We ran LDA on LaLiZn2Al (#44) (remark: doubtful: it includes the strain energy of another functional's geometry) and found that its ΔE_f is -0.21 eV atom⁻¹.

We ran r2SCAN on ScZr4TiSi4 (#83) and found that its ΔE_f is -0.89 eV atom⁻¹.

We ran SevenNet-l3i5+D3(BJ) (machine-learned potential) on Ba2LuO3F (#129) and found that its ΔE_f is -3.36 eV atom⁻¹.

When NaLi2Se3S6 (#44) is calculated with MACE-MPA-0 (machine-learned potential) (remark: doubtful: it relaxed to a cell whose proportions differ from the given one's by over 8%), the ΔE_f is -0.37 eV atom⁻¹.

We ran HSE06 on NaKAuAs (Ama2) and found that its ΔE_f is -0.52 eV atom⁻¹.

When Hf2SnSTe3Se2 (#1) is calculated with PBEsol (remark: doubtful: it includes the strain energy of another functional's geometry), the ΔE_f is -0.74 eV atom⁻¹.

When Cd2BeS2Te (I-4m2) is calculated with r2SCAN+rVV10, the ΔE_f is -0.71 eV atom⁻¹.

When Ag2AsOF5 (Imm2) is calculated with TM, the ΔE_f is -1.46 eV atom⁻¹.

We ran PBEsol on LiNbS3 (#161) and found that its ΔE_f is -0.97 eV atom⁻¹.

We ran r2SCAN+D3(BJ) on GaBP2 (#8) and found that its ΔE_f is -0.37 eV atom⁻¹.

When RbBiSe2 (#166) is calculated with WC, the ΔE_f is -0.78 eV atom⁻¹.

When LaZnAl2Si (#107) is calculated with HSE06 (remark: doubtful: it includes the strain energy of another functional's geometry), the ΔE_f is -0.48 eV atom⁻¹.